DFT results

At the HSE06 level, O vacancy in the vicinity of the a-In$_2$O$_3$/a-HfO$_2$ interface (within a-HfO$_2$, 3.0 Å beyond interface 2, first shell of 3 Hf) (remark: one site in one model; shallow levels aren't counted; a lower structure may be missing) shows a stable charge across the gap of amorphous In2O3 of 2 e.